## zinc-blende-phase AlN alloyed with As on 8.33% of the anion sublattice, relaxed lattice, Al48N44As4 simulation cell
HSE06 on r2SCAN+rVV10 geometries results
remark: not checked against measurements
ΔE vs. wurtzite (B4): 46.3 meV per formula unit

## gaseous LaEt3, name: triethyllanthanum
r2SCAN-D4//ωB97X-D3(BJ) results
remark: not checked against measurements
vertical IP: 6.94 eV
adiabatic ionization energy: 6.40 eV
adiabatic electron affinity: 0.19 eV
anion VDE: 0.59 eV

## interstitial O near the interface of Al2O3 on GaN(0001), 5.4 Å into the GaN from interface 2, the N face, (000-1), of GaN against Al2O3, bonded to 4 Ga at charge +2, bonded to 2 Ga + 1 N at charge 0
r²SCAN results
remark: one site in one model; shallow levels aren't counted; includes a wider rearrangement of the stack; the defect moves or rebonds away from this site
most stable defect charge state with the Fermi energy at the valence-band maximum of GaN: 2 e
charge state with the lowest formation energy for EF at the CBM of GaN: 0.00 e

## amorphous 3:1:1 indium-gallium-zinc oxide, In atom (bonded to 6 O; 3.19 Å from the defect) at an O vacancy with one H 3.9 Å away (charge +1; as H on metal; the missing O was bonded to 1 In and 3 Zn; the metals nearest to the vacant site are Zn at 2.0 Å, Zn at 2.1 Å, Zn at 2.4 Å, In at 2.5 Å and In at 3.0 Å)
r²SCAN results
remark: such values missed their lab check, which had only other elements; a learned potential made the glass
¹¹⁵In NQCC (C_Q): -330 MHz
EFG asymmetry parameter η: 0.46

## fluorinated wurtzite ZnO(10-10), with 11.9 F per nm², surface Zn atom (bonded to 2 O and 2 F, and to O of the adsorbate; 2.6 Å below the adsorbate-free surface's top heavy atom) beside reacted hexafluoroacetylacetone (enol) (split into C5HF6O2 (on Zn) and H (on O)), coverage 0.75 per nm²
r2SCAN ΔSCF on r2SCAN+rVV10 geometries results
remark: its lab check passed, but had no case like this; the surface is metastable, as it has a lower form; other products may be lower
Zn 2p3/2 core-level shift with respect to the substrate line: 0.76 eV
Zn 2p3/2 XPS shift due to initial-state effects, measured from the substrate's own peak: 0.22 eV
screening component of the substrate-referenced zinc 2p3/2 binding-energy shift: 0.54 eV

## the reaction Co(acac)* → Co* + acac* on CoSi2(110), acac: acetylacetonate
non-spin-polarized r2SCAN+rVV10//rev-vdW-DF2 in VASP results
remark: the same calculation in rev-vdW-DF2 missed its lab check; these minima needn't be the lowest
Ea,fwd (from the adjacent pre-TS minimum): 0.312 eV
transition-state energy relative to the local minimum just after it on the reaction path: 0.051 eV

## SiHCl2(a) → SiHCl(a) + Cl(a) on the Si-terminated (112) face of the tetragonal polymorph of MoSi2
optB88-vdW//rev-vdW-DF2 results
remark: the same calculation in rev-vdW-DF2 missed its lab check; no saddle, as the path falls straight to the products
barrier along the proposed path, relative to the adsorbed reactant: 0.34 eV

## 4H-carborundum, defect pair of vanadium replacing Si and a C vacancy, 4H polytype, charge -2, spin 1/2, on the hexagonal site of C and the quasi-cubic site of Si, about Cs symmetry, nucleus: Si with 4 C at 1.84 to 1.92 Å, 3.26 Å from the atom with the most spin, mean of 2 alike
HSE06 results
remark: the isotropic part lacks core polarization
²⁹Si principal hyperfine coupling constant (smallest in magnitude): -18.6 MHz
median-magnitude eigenvalue of A(²⁹Si): -19.0 MHz
largest-magnitude principal value of the ²⁹Si hyperfine tensor: -21.3 MHz

## α-cristobalite SiO2(101) surface with 4.9 single silanol groups per nm², band of the Si-O stretch of OH bonded to Si (mixed with the bend of OH bonded to Si; motion of the slab's own bonds; 5 modes per cell) at the reacting site before the step O-SiMe3* + HfCl4 → O-HfCl3* + SiMe3Cl (earlier: SiMe3(NMe2) binds at O-H and loses NMe2 as HNMe2), cell area 1.6 nm²
rev-vdW-DF2 results
remark: not checked against measurements
infrared intensity per cell for polarization perpendicular to the surface: 360 km/mol

## monoclinic hafnium(IV) oxide [P21/c], Ca-vacancy pair (CaHf–VO), lowest-energy configuration for each charge state
r²SCAN results
remark: not checked against measurements
charge-state -2 relaxation volume, Fermi level pinned to the valence band edge: 7.0 Å3
relaxation volume for q = -2, EF at the CBM: 5.3 Å3
dE_f/dε_∥ ((001) biaxial strain, tension positive, charge state -2, EF = E_VBM): -168 meV/%
first derivative of the defect formation energy with respect to tensile strain, [100] uniaxial stress, q = -2, Fermi level pinned at the top of the valence band: -109 meV/%

## α-Al2O3(0001) slab with O exchanged for 2 F at a density of 0.7 per nm², starting from the clean surface, recoil ejection of F from the surface, F sitting 2.33 Å below the top atom, 3-fold coordinated to substrate Al, one run after a 14.97 eV kick straight out along the normal, lateral cell area 1.37 nm², 0 K
r2SCAN molecular dynamics results
atomic-sphere magnetic moment of the F at t = 4.42 fs: 0.00 Bohr magnetons
atomic-sphere magnetic moment of the F at t = 9.07 fs: 0.00 Bohr magnetons
atomic-sphere magnetic moment of the F at t = 13.37 fs: 0.00 Bohr magnetons
atomic-sphere magnetic moment of the F at t = 19.34 fs: 0.00 Bohr magnetons
atomic-sphere magnetic moment of the F at t = 26.07 fs: 0.00 Bohr magnetons
atomic-sphere magnetic moment of the F at t = 34.82 fs: 0.00 Bohr magnetons

## substrate-free Hf0.5Zr0.5O2 film with a thickness of 6 cation layers, cut parallel to the (010) plane of the polar Pca21 crystal, P along c, Hf and Zr ordered on alternate planes, F substituted for 2 O per 27 Å² on each face, 2 F per O removed
HSE06 on r2SCAN+rVV10 geometries results
remark: not checked against measurements; the bare film is only metastable; it may have no barrier to the lower form; only metastable
substitution energy per O replaced with 2 F, relative to the clean slab, with HF as reactant and H2O as by-product (negative if exothermic): -2.402 eV
ΔIP vs. bare film (bulk VBM reference, mean of both surfaces): 0.06 eV

## gallium zinc oxide (amorphous, 2 Ga per 1 Zn), O atom (bonded to 3 Ga; 2.57 Å from the defect) at an O vacancy with one H 3.6 Å away (charge -1; as H on metal; the missing O was bonded to 2 Ga and 1 Zn; the metals nearest to the vacant site are Ga at 1.5 Å, Ga at 1.6 Å, Zn at 2.1 Å, Ga at 3.2 Å and Ga at 3.2 Å)
r²SCAN results
remark: not checked against measurements; a learned potential made the glass; metals trap two of the electrons; includes a lasting rearrangement of the glass; without the cell's charged background, about 0.2 eV higher per unit of positive charge; with the core hole its sign may differ
initial-state O 1s core-level shift (CLS) from the mean O binding energy in the defect-free film: 0.39 eV
initial-state oxygen 1s core-electron binding energy minus that of the same atom without the defect: -0.10 eV

## formation of 2 OH* from H2O2* on Rh(111) at a precoverage of 3.0 CH2CHCH2 nm⁻², surface cell area 1.01 nm²
RPBE//rev-vdW-DF2 results
remark: any barrier to entering the layer is left out
transition-state energy relative to the gas-phase reactant: 0.31 eV

## an extra La atom in amorphous TiN, relaxed from the largest voids, mean over sites
PBEsol on r2SCAN geometries results
remark: not checked against measurements; a learned potential made the glass; an estimate, as the glass settled further at some sites
solution energy relative to bulk La: 0.13 eV

## Hf0.5Zr0.5O2 (polar orthorhombic Pca2₁) doped with Sc on 12.5% of the cation sublattice and charge-balanced by vacancies on 3.12% of O sites, ε = +2% (biaxial), (111) film, Hf14Zr14Sc4O62 SQS supercell, uniform P reversal, spacer and polar layers trading places
PBEsol results
remark: not checked against measurements; the polar phase is strongly distorted
transition-state energy for polarization switching, relative to the initial polar state: 21.1 meV per formula unit
ΔE between final and initial polarization states, E_final − E_initial, with dopants kept on their original sites: 15.4 meV per formula unit
half of the polarisation reversal 2P_s along the c-axis: 34.8 μC/cm²

## atomic O on the Ru(0001) surface, the most weakly bound atom of an adsorbed layer of 10.5 O atoms/nm² (6 per cell), with the others left on the surface, most stable site
rev-vdW-DF2 results
frozen-host frequency of the lowest-lying of the three vibrational modes of the oxygen atom: 317 cm^-1
second lowest of the three O normal-mode frequencies in a rigid host: 327 cm^-1
O local vibrational mode (LVM) frequency, highest of three, host frozen: 567 cm^-1

## bare Cu(111) surface, one impact of a neutral 50 eV Ar atom, incident axis tilted 75° from the surface normal, two top-layer Cu atoms 1.76 and 1.16 Å off axis, slab T = 0 K, depth from the top host atom (+ below, − above)
r2SCAN molecular dynamics results
remark: one trajectory, not a mean
instantaneous depth of the bombarding particle 0.8 fs into the trajectory: -3.84 angstrom
instantaneous depth of the bombarding particle 5 fs into the trajectory: -3.68 angstrom
instantaneous depth of the bombarding particle 9.2 fs into the trajectory: -3.51 angstrom
instantaneous depth of the bombarding particle 13.4 fs into the trajectory: -3.34 angstrom
instantaneous depth of the bombarding particle 17.6 fs into the trajectory: -3.17 angstrom
instantaneous depth of the bombarding particle 21.8 fs into the trajectory: -3.00 angstrom

## amorphous 1:3:6 indium-gallium-zinc oxide, H atom (neighbours Zn at 1.56 Å (which has 3 O), Zn at 1.75 Å (2 O); nearest O at 2.81 and 2.85 Å) at an O vacancy holding one H (charge 0; as H on metal; the missing O was bonded to 1 Ga and 3 Zn; nearest metals Zn at 1.5 Å, Zn at 1.9 Å, Zn at 2.3 Å, Ga at 2.5 Å and In at 3.6 Å)
r²SCAN results
remark: not checked against measurements; a learned potential made the glass; it may ionize in a larger cell; this form is never the stable one in HSE06
¹H isotropic hyperfine coupling constant: 59.7 MHz
¹H HFCC (smallest-magnitude principal component): 55.3 MHz
¹H hyperfine interaction along the principal axis of second-strongest coupling: 55.9 MHz
strongest principal hyperfine coupling to the hydrogen-1 nucleus: 67.8 MHz

## Nb-for-W substitution in amorphous W4N, sample mean, one value per site
PBEsol on r2SCAN geometries results
remark: not checked against measurements; a learned potential made the glass; sites were chosen for an easy hop of the host's atom
migration energy for exchange with a neighbouring W vacancy: 0.44 eV

## indium zinc oxide (amorphous, 2 In per 1 Zn), O atom (bonded to 3 In; 3.03 Å from the defect) at an O vacancy (charge +2; the missing O was bonded to 2 In and 1 Zn; nearest metals In at 2.1 Å, Zn at 2.4 Å, In at 3.0 Å, Zn at 3.0 Å and In at 3.2 Å)
LAK on r2SCAN geometries results
remark: such values missed their lab check; a learned potential made the glass; includes a lasting rearrangement of the glass
C_Q (e²qQ/h) of ¹⁷O: 4.20 MHz

## the gas-phase oxidative addition Pt(CH3)2(CO)2 + CH4 → PtH(CH3)3(CO)2
ωB97X-D3(BJ) results
entropy of activation at 298 K and 1 bar (singlet pathway, from separated reactants): -140.2 J/(mol K)
zero-point energy correction to the activation enthalpy from separated reactants (singlet pathway): -1.4 kJ/mol

## decomposition of surface-bound MoO2Cl2 to surface-bound MoO2Cl and Cl on Mo(321) with 5.4 coadsorbed Al atoms per nm², surface cell area 1.11 nm²
rev-vdW-DF2 results
transition-state Mo–Cl bond length for the bond being broken: 3.29 angstrom
absolute value of the transition-state imaginary frequency, frozen slab: 51 cm^-1
Bader charge on the adsorbate in the transition state (net): -3.32 e
E_ZPE(TS) − E_ZPE(IS): -0.02 eV

## wurtzite AlN [P63mc], W on Al's site, net spin 0 μB at charge +3 and 1 μB at charge +2
r²SCAN results
remark: such energies were too low in their lab check
vertical emission energy for radiative capture of an electron by the defect in charge state +3: 2.97 eV
E_opt (vertical), electron photoionization to the conduction band from charge +2: 4.49 eV
classical (Franck-Condon) emission energy for radiative hole capture at charge +2: 0.41 eV
vertical valence-band-to-defect transition energy, initial charge +3: 1.94 eV